crystal, symmetry, functional, net magnetic moment [μB per atom]
Ni2HfO4, P21, PBE+U, 0.00